At the r2SCAN+rVV10 level, Ba3Mg2P4 [C2/m] shows a G of 31.7 GPa, a modulus of elasticity of 78.2 GPa, a negative ratio of transverse to axial strain of 0.23, a mass density of 3.97 g/cc, an incompressibility K of 48.7 GPa and a universal anisotropy factor A$_U$ of 0.27.
At the r2SCAN level, Rh$_4$Zn$_3$Si [R$\bar{3}$m] shows a G of 92.7 GPa, a modulus of elasticity of 243 GPa, a negative ratio of transverse to axial strain of 0.31, a mass density of 10.1 g/cc, an incompressibility K of 213 GPa and a universal anisotropy factor A$_U$ of 0.13.
At the r2SCAN level, Mn3Pt4Ga [I4/mmm] shows a G of 81.1 GPa, a modulus of elasticity of 212 GPa, a negative ratio of transverse to axial strain of 0.31, a mass density of 14.3 g/cc, an incompressibility K of 185 GPa and a universal anisotropy factor A$_U$ of 0.37.
According to r2SCAN, Ti$_2$Pd$_2$GaSb [I$\bar{4}$2d] has a G of 51.7 GPa, a modulus of elasticity of 137 GPa, a negative ratio of transverse to axial strain of 0.33, a mass density of 7.46 g/cc, an incompressibility K of 134 GPa and a universal anisotropy factor A$_U$ of 0.48.
According to r2SCAN, Nb$_2$CuGa$_3$ [P6$_3$/mmc] has a G of 106 GPa, a modulus of elasticity of 264 GPa, a negative ratio of transverse to axial strain of 0.24, a mass density of 8.57 g/cc, an incompressibility K of 169 GPa and a universal anisotropy factor A$_U$ of 0.02.
According to r2SCAN, Ag$_3$SiS$_4$ [Pmn2$_1$] has a G of 10.8 GPa, a modulus of elasticity of 30.6 GPa, a negative ratio of transverse to axial strain of 0.41, a mass density of 4.62 g/cc, an incompressibility K of 51.3 GPa and a universal anisotropy factor A$_U$ of 0.69.
At the r2SCAN level, Ba$_2$LuCu$_3$O$_6$ [P4/mmm] shows a G of 48.0 GPa, a modulus of elasticity of 125 GPa, a negative ratio of transverse to axial strain of 0.30, a mass density of 7.02 g/cc, an incompressibility K of 96.8 GPa and a universal anisotropy factor A$_U$ of 1.7.
At the r2SCAN level, Sc6Se2S3 [C2/m] shows a G of 44.7 GPa, a modulus of elasticity of 114 GPa, a negative ratio of transverse to axial strain of 0.28, a mass density of 3.99 g/cc, an incompressibility K of 86.4 GPa and a universal anisotropy factor A$_U$ of 0.95.
According to r2SCAN+rVV10, defect chalcopyrite CdIn$_2$Se$_4$ has a G of 16.2 GPa, a modulus of elasticity of 41.8 GPa, a negative ratio of transverse to axial strain of 0.29, a mass density of 5.46 g/cc, an incompressibility K of 33.4 GPa and a universal anisotropy factor A$_U$ of 1.4. In experiments on it, the density is 5.54 g/cm³ (β).
According to r2SCAN, BaMgNiH$_4$ [P2$_1$3] has a G of 30.2 GPa, a modulus of elasticity of 75.4 GPa, a negative ratio of transverse to axial strain of 0.25, a mass density of 4.17 g/cc, an incompressibility K of 50.3 GPa and a universal anisotropy factor A$_U$ of 0.02.
According to r2SCAN, La$_3$MgC [C2/m] has a G of 18.8 GPa, a modulus of elasticity of 47.9 GPa, a negative ratio of transverse to axial strain of 0.28, a mass density of 5.26 g/cc, an incompressibility K of 34.9 GPa and a universal anisotropy factor A$_U$ of 1.2.
According to r2SCAN, Ba2Fe2P2N [C2/m] has a G of 39.0 GPa, a modulus of elasticity of 95.9 GPa, a negative ratio of transverse to axial strain of 0.23, a mass density of 5.31 g/cc, an incompressibility K of 58.4 GPa and a universal anisotropy factor A$_U$ of 0.58.